1. CuIn3Se5(01-1) slab (space group P1): r2SCAN+rVV10 surface energy γ 0.58 J/m²
2. MgSnTeO6(0001) slab (space group P-31c): DFT-r2SCAN (remark: may be polar) surface energy γ 1.89 J/m²
3. ErBiO3(011) slab (space group Ibca): DFT-r2SCAN surface energy γ 0.72 J/m²
4. B2 ScMg(310) slab (space group Pm-3m): DFT-r2SCAN surface energy γ 1.24 J/m²
5. Zr3Zn3C(311) slab (space group Fd-3m): DFT-r2SCAN surface energy γ 2.03 J/m²
6. La27Pt17Ge(011) slab (space group P1): DFT-r2SCAN surface energy γ 0.82 J/m²
7. ZnSiBiSb(11-23) slab (space group R3m): DFT-PBEsol (remark: perhaps lowered by a distortion) surface energy γ 0.32 J/m²
8. Mg4Ag2Ga5 (space group P2/m), (203) surface: DFT-r2SCAN surface energy γ 0.82 J/m²
9. MgZnSeS(10-10) slab (space group P3m1): r2SCAN+rVV10 surface energy γ 0.62 J/m²
10. Ba8W7N24Te(-111) slab (space group P1): DFT-r2SCAN surface energy γ 0.44 J/m²
11. Y12Ni6Tl(211) slab (space group Im-3): DFT-r2SCAN surface energy γ 1.20 J/m²
12. ZrAuZn2(100) slab (space group Cmcm): DFT-r2SCAN surface energy γ 1.51 J/m²
13. InGa2AlO6(010) slab (space group C2/c): DFT-r2SCAN surface energy γ 1.34 J/m²
14. KCd2Ge2(100) slab (space group I4/mmm): DFT-r2SCAN surface energy γ 0.55 J/m²
15. barite-type potassium perchlorate(210) slab: DFT-r2SCAN surface energy γ 0.15 J/m²
16. SrMg7Zn4O12(01-12) slab (space group P3m1): DFT-r2SCAN surface energy γ 1.12 J/m²
17. Ti3B2(221) slab (space group P4/mbm): DFT-PBEsol surface energy γ 2.94 J/m²
18. ScIr3B2(30-31) slab (space group P6/mmm): DFT-r2SCAN (remark: perhaps lowered by a distortion) surface energy γ 1.97 J/m²
19. SrAl4(100) slab (space group I4/mmm): DFT-r2SCAN surface energy γ 0.85 J/m²
20. BiIn2S4(011) slab (space group Imma): r2SCAN+rVV10 surface energy γ 0.30 J/m²
21. Cu3SiO4 (space group I-42m), (111) surface: r2SCAN+U (remark: perhaps lowered by a distortion) surface energy γ 0.68 J/m²
22. ZnSnBi2(213) slab (space group I-42d): DFT-r2SCAN surface energy γ 0.46 J/m²
23. SrMg8Hg3S12 (space group P1), (001) surface: DFT-r2SCAN surface energy γ 0.47 J/m²
24. Ta2VB4 (space group Immm), (112) surface: DFT-r2SCAN surface energy γ 2.87 J/m²
25. NaHf2N3(110) slab (space group Cmcm): DFT-r2SCAN surface energy γ 1.34 J/m²
26. BiSc3S6(10-1) slab (space group P2_1/m): r2SCAN+rVV10 surface energy γ 0.64 J/m²
27. Ti2Mn3Ge(20-21) slab (space group P6_3/mmc): DFT-r2SCAN surface energy γ 1.87 J/m²
28. PbSnO3 (space group I4/m), (310) surface: DFT-r2SCAN surface energy γ 0.40 J/m²
29. Ti5Ga3Al(10-11) slab (space group P6_3/mcm): DFT-r2SCAN surface energy γ 1.84 J/m²
30. gallium bismuthide(103) slab (space group P4/nmm): r2SCAN+rVV10 surface energy γ 0.38 J/m²
31. Sr2Pd2Sb(201) slab (space group C2/c): r2SCAN+rVV10 surface energy γ 0.91 J/m²
32. RbP3O8(11-22) slab (space group P-3): DFT-r2SCAN surface energy γ 0.48 J/m²